DFT results

A neutral W vacancy (site 1 of 2) in W3MoS8 (space group P-6m2) (36-atom cell) was studied in TPSS, where its computed occupied-unoccupied gap equals 0.153 eV.
Neutral H in an interstitial position in monoclinic InCu7O4 (space group P2/m) (calculated in a cell of 24 atoms) was studied in PBE, where its computed occupied-unoccupied gap equals 0.000 eV.